- underdense amorphous InGaZnO4 of density 5.53 g/cm³, Ga atom (bonded to 5 O; 3.65 Å from the defect) at interstitial H (charge -1; as H on metal; nearest metals Ga at 1.7 Å, Zn at 1.8 Å, Zn at 2.1 Å, Zn at 3.3 Å and Ga at 3.7 Å): LAK on r²SCAN geometries (remark: such values missed their lab check; a learned potential made the glass; usually not the lowest form at this charge; includes a lasting rearrangement of the glass) ⁷¹Ga C_Q -25.2 MHz